Calculated properties

When the band of the bend of OH bonded to Ge (the lower in wavenumber of 2 such; one mode per cell) at the reacting site after the step Ge-O-H* + HfCl4 → Ge-O-HfCl3* + HCl (earlier: GeCl4 binds at O-H and loses Cl as HCl, then H2O replaces the grafted group's Cl with OH, releasing HCl (three times)) on hydroxylated α-cristobalite SiO₂(101) (single silanols, 4.9 OH/nm²) (1.6 nm² cell) is calculated with r2SCAN+rVV10 (remark: such values missed their lab check in r2SCAN+rVV10; the product may have lower forms), the ω_harm is 936 cm-1 and the harmonic wavenumber after deuteration (H → D) is 690 cm-1.